Simulation summary

formula & space group & system & functional & remark & result \\
\hline
wurtzite beryllia & - & $\mathrm{Cl_{i}}$ diffusion, path: the lowest for long-range travel, charge -1 & HSE06 & not checked against measurements & migration barrier 2.03 eV \\
Si adatom on Ni/Si-terminated fluorite NiSi2(331) & - & ideal cut, lowest-energy termination & r²SCAN & this method missed its lab check on pure metals' adatoms; this ideal face wouldn't be stable in equilibrium & migration energy E$_{m}$ for motion along [-110] 0.73 eV; diffusion barrier E$_{m}$ perpendicular to [-110] 0.86 eV \\
Ge (germanium) & - & $\mathrm{W_{i}}$ diffusion, path: the lowest for long-range travel, charge 0 & HSE06 & a change of spin could lower the barrier & migration barrier 0.65 eV \\
trigonal Nb$_{2}$N (diniobium nitride) & No. 162 & Si diffusing by the vacancy mechanism, on Nb's site, paired with a vacancy of Nb & r²SCAN & not checked against measurements; activation energies built on it missed their lab check & activation energy for migration in three dimensions 3.27 eV; E$_{saddle}$,max (solute hops) − E$_{min}$ (solute–vacancy pair) 3.05 eV \\
β-Ga2O3 & C2/m & Ge migration by the vacancy mechanism, path: the lowest for long-range travel along one line, on Ga's site, paired with a vacancy of Ga, charge -2 & PBEsol & not checked against measurements & migration barrier 2.80 eV; pressure derivative of the migration barrier, dE_m/dP -3.6 Å3; strain derivative of the migration barrier for biaxial strain in the (001) plane (tensile positive) -9 meV/%; strain sensitivity of the diffusion (migration) barrier, ∂E$_{m}$/∂ε, uniaxial stress along [100], tension positive 104 meV/% \\
diffusion of the Sc vacancy along the Σ5 (310)[001] symmetric tilt grain boundary in L12 Al3Sc & - & - & PBEsol & not checked against measurements & ΔE$_{m}$ ([001]) 1.47 eV; ΔE$_{m}$ ([1-30]) 3.52 eV; excess migration barrier over bulk for the easiest direction -2.05 eV; migration barrier in the easiest direction minus the bulk's, plus the segregation energy -2.57 eV \\
Zr & P63/mmc & Ag migration by the interstitial mechanism & optB86b-vdW on r²SCAN geometries & not checked against measurements; activation energies built on it missed their lab check & migration barrier E$_{m}$ (∥ [001]) 0.22 eV; activation energy for migration in three dimensions 0.23 eV \\
hexagonal tantalum aluminum carbide Ta$_{2}$AlC & No. 194 & Ru diffusing by the vacancy mechanism, on Al's site, paired with a vacancy of Al & r²SCAN & not checked against measurements; activation energies built on it missed their lab check & migration barrier within the (001) plane 1.06 eV; E$_{saddle}$,max (solute hops) − E$_{min}$ (solute–vacancy pair) 1.06 eV \\
cubic yttria & No. 206 & vacancy-mediated Si diffusion on the Y sublattice, path: the lowest for long-range travel, charge -2 & PBEsol & not checked against measurements & migration barrier 2.50 eV \\
diffusion of the Al vacancy in bulk IrAl & - & - & r²SCAN & this method missed its lab check & migration energy 2.51 eV \\
baddeleyite (zirconium dioxide) & - & vacancy-mediated Hf diffusion on the Zr sublattice, path: the lowest for long-range travel along one line, charge -4 & PBEsol & not checked against measurements & migration barrier 2.73 eV \\
diffusion of the Si self-interstitial along the (011) twin boundary in MnP-type NiSi & - & - & PBEsol & not checked against measurements; the defect's lowest form includes an antisite, and might come apart & ΔE$_{m}$ ([100]) 0.88 eV; ΔE$_{m}$ ([01-1]) 0.88 eV; excess migration barrier over bulk for the easiest direction -0.25 eV; migration barrier in the easiest direction minus the bulk's, plus the segregation energy -0.75 eV \\
polar orthorhombic hafnia & No. 29 & $\mathrm{Fe_{i}}$ diffusion, path: the lowest for long-range travel along one line, charge 0 & PBEsol & not checked against measurements & migration barrier 1.56 eV; pressure derivative of the migration barrier, dE_m/dP 2.3 Å3 \\
tetragonal niobium nitride Nb$_{4}$N$_{3}$ & No. 139 & $\mathrm{Ru_{i}}$ diffusion & r²SCAN & not checked against measurements & activation energy for migration in three dimensions 3.16 eV; solution energy at the highest saddle point, relative to bulk Ru 8.42 eV \\
Al (aluminum) & - & $\mathrm{H_{i}}$ diffusion, path: the lowest for long-range travel & RPBE & - & migration barrier 0.18 eV \\
orthorhombic Mo$_{2}$C (dimolybdenum carbide) & No. 60 & Ru diffusing by the vacancy mechanism, on Mo's site, paired with a vacancy of Mo, axes a < c < b & HSE06 on r²SCAN geometries & not checked against measurements; a lower path may be missing; a hybrid on so coarse a k-mesh is unreliable in a metal; activation energies built on it missed their lab check & migration barrier E$_{m}$ (∥ [001]) 2.73 eV; E$_{saddle}$,max (solute hops) − E$_{min}$ (solute–vacancy pair) 2.73 eV \\
hexagonal MoP (molybdenum phosphide) & No. 187 & Ru diffusing by the vacancy mechanism, on P's site, paired with a vacancy of P & PBEsol on r²SCAN geometries & not checked against measurements; an upper bound; a lower path may be missing; activation energies built on it missed their lab check & migration barrier within the (001) plane 2.05 eV; upper limit on the migration energy for diffusion in all three dimensions 3.47 eV; E$_{saddle}$,max (solute hops) − E$_{min}$ (solute–vacancy pair) 1.46 eV \\
TiN & Fm-3m & Pd migration by the interstitial mechanism & optB86b-vdW on r²SCAN geometries & not checked against measurements & activation energy for migration in three dimensions 0.50 eV; solution energy at the highest saddle point, relative to bulk Pd 10.60 eV \\
MoSi2 & I4/mmm & Ti migration by the vacancy mechanism, on Mo's site, paired with a vacancy of Mo & RPBE on r²SCAN geometries & not checked against measurements; a structure wasn't relaxed in its final electronic state; an upper bound; activation energies built on it missed their lab check & migration barrier within the (001) plane 5.72 eV; upper limit on the migration energy for diffusion in all three dimensions 8.29 eV; E$_{saddle}$,max (solute hops) − E$_{min}$ (solute–vacancy pair) 4.21 eV \\
the Ta adatom on Si/Ta-terminated CuAl2-type Ta2Si(110) & - & ideal cut, lowest-energy termination & RPBE & the same calculation in r2SCAN missed its lab check on pure metals' adatoms; its lowest form is Ta on Si's site plus Si adatom; this ideal face wouldn't be stable in equilibrium & migration energy E$_{m}$ for motion along [001] 2.01 eV; activation energy for diffusion along [001] (formation + migration), stoichiometric crystal at 300 °C 3.41 eV; transition-state energy relative to the unreconstructed defect for migration along [001] 1.75 eV; diffusion barrier E$_{m}$ perpendicular to [001] 2.01 eV; activation energy for diffusion perpendicular to [001] (formation + migration), stoichiometric crystal at 300 °C 3.41 eV; relative saddle energy (path ⊥ [001], unreconstructed defect taken as zero) 1.75 eV \\
hexagonal HfB$_{2}$ (hafnium diboride) & No. 191 & Cu diffusing by the vacancy mechanism, on Hf's site, paired with a vacancy of Hf & RPBE on r²SCAN geometries & not checked against measurements; an upper bound; activation energies built on it missed their lab check & migration barrier within the (001) plane 4.34 eV; upper limit on the migration energy for diffusion in all three dimensions 8.25 eV; E$_{saddle}$,max (solute hops) − E$_{min}$ (solute–vacancy pair) 0.15 eV \\
Si (silicon) & - & $\mathrm{Li_{i}}$ diffusion, path: the lowest for long-range travel, charge +1 & r²SCAN & - & migration barrier 0.65 eV \\
ZnO (zinc(II) oxide) & - & $\mathrm{B_{i}}$ diffusion, path: the lowest for long-range travel within one plane, charge +3 & PBEsol & not checked against measurements & migration barrier 1.12 eV; pressure derivative of the migration barrier, dE_m/dP -3.8 Å3; strain derivative of the migration barrier for biaxial strain in the (001) plane (tensile positive) 71 meV/%; lowest (signed) strain coefficient of the migration energy among orientations, under uniaxial tension along [100] 16 meV/%; highest change in migration barrier per unit tensile strain over all orientations, uniaxial stress along [100] 23 meV/% \\
tetragonal WSi$_{2}$ (tungsten disilicide) & No. 139 & Ag diffusing by the vacancy mechanism, on W's site, paired with a vacancy of W & PBEsol on r²SCAN geometries & not checked against measurements; an upper bound; activation energies built on it missed their lab check & migration barrier within the (001) plane 6.99 eV; upper limit on the migration energy for diffusion in all three dimensions 8.00 eV; E$_{saddle}$,max (solute hops) − E$_{min}$ (solute–vacancy pair) 2.92 eV \\